Simulation summary

ligand redistribution RhF6(g) + SiH2Cl2(g) → RhHF5(g) + SiHCl2F(g) by PW6B95-D3(BJ)//ωB97X-D3(BJ) (remark: not checked against measurements; a species has a lower, rearranged form) → H(products) − H(reactants) at 298 K -203.0 kJ/mol